Calculated properties

DFT-r2SCAN run on (100)-oriented Ba3Ga2Pd2 surface (Immm, #71), 8.7 Å film finished: work function = 2.59 eV
DFT-r2SCAN run on scandium monoselenide (ScSe) (P-6m2, #187), (11-20) face, 12.6 Å film finished: work function = 3.29 eV
optB88-vdW run on Hf4Ru3Ir (I4/mmm), (100) surface, 11.4 Å film finished: work function = 4.64 eV
DFT-HSE06 run on (11-20)-oriented CoPt2Rh surface (R-3m, #166), 6.7 Å film (remark: doubtful) finished: work function = 4.73 eV
mBEEF run on (11-20)-oriented C2Nb2TaV surface (P3m1, #156), 9.2 Å film finished: work function = 3.39 eV
DFT-HSE06 run on (100)-oriented Cu5Mg surface (C2/m, #12), 11.6 Å film finished: work function = 4.15 eV
DFT-r2SCAN run on MgRh2Zn2 (P4/mbm), (100) surface, 3.4 Å film finished: work function = 4.30 eV
HISS+SOC run on (001)-oriented N4OSr8 surface (F-43m, #216), 10.8 Å film finished: work function = 2.60 eV
BEEF-vdW run on (110)-oriented GaLiPtZr surface (F-43m, #216), 8.9 Å film finished: work function = 3.32 eV
optB86b-vdW run on Ba2AgO4 (I4/mmm), (001) surface, 19.3 Å film finished: work function = 3.70 eV
DFT-r2SCAN run on (11-20)-oriented AsSbSc2 surface (R-3m, #166), 5.9 Å film finished: work function = 4.30 eV
rVV10 run on (001)-oriented Al12Cr surface (Im-3, #204), 11.2 Å film finished: work function = 4.11 eV
rev-vdW-DF2 run on TiMo8 (I4/mmm), (110) surface, 13.3 Å film finished: work function = 4.94 eV
DFT (LDA) run on (100)-oriented tetragonal Heusler FeRh2Sn surface, 8.2 Å film finished: work function = 4.85 eV
DFT-r2SCAN run on (10-10)-oriented C2TaTi surface (P-3m1, #164), 3.6 Å film finished: work function = 3.63 eV
DFT-HSE06 run on (10-10)-oriented CMn2Zn surface (P6_3/mmc, #194), 12.2 Å film finished: work function = 3.47 eV